{"formula": "MgCdZnS3", "sg": "P3m1", "case": "+2.4% biaxial strain in the (0001) plane", "xc": "r2SCAN+D3(BJ)", "theoretical min. direct gap [eV]": 2.060}
{"formula": "SnGeO4", "sg": "#113", "xc": "HSE06@PBE", "theoretical min. direct gap [eV]": 2.784}
{"formula": "CuPt-ordered InGaP2", "sg": "R3m", "case": "at 1.5 GPa", "expt.": "Ga0.5In0.5P (CuPt-ordered, R3m) at ambient pressure: band gap 1.85 eV (298 K, ordered alloy, smallest gap observed)", "xc": "DFT (PBE)", "theoretical min. direct gap [eV]": 0.830}
{"formula": "K3Au3Sb2", "sg": "R-3m", "case": "-0.75% uniaxial strain along [0001]", "xc": "HSE06@PBE", "theoretical min. direct gap [eV]": 1.546}